{"compound": "Ga4As3P", "space_group": "Cm", "system": "neutral Ga vacancy (site 2 of 4), 32-atom cell, from the pure elements", "method": "PBEsol", "ΔEf [eV]": 3.1}
{"compound": "HfZrO4", "space_group": "P21", "method": "PBEsol", "unit-cell parameter a [angstrom]": 5.103, "lattice parameter b [angstrom]": 5.187, "c lattice constant [angstrom]": 5.269, "interaxial angle β in the conventional cell [deg]": 99.58}
{"compound": "Fe6SSe5", "space_group": "Pm", "method": "rev-vdW-DF2", "average volume per atom [Å^3/atom]": 18}
{"compound": "Cd₃SeS₂", "space_group": "Cmc2₁", "system": "(110)-oriented surface, 6.3 Å thick film", "method": "r²SCAN", "conduction band minimum below the vacuum level [eV]": 3.9}